DFT results

Q: What does DFT (PBE) give for ordered Hf₀.₇₅Zr₀.₁₂₅Ti₀.₁₂₅O₂ in Amm2 (remark: doubtful: it includes the strain energy of another functional's geometry)?
A: The energy relative to the composition-weighted average of Hf₃TiO₈ and Hf₃ZrO₈ in their I4̄2m forms is 11.86 meV atom⁻¹.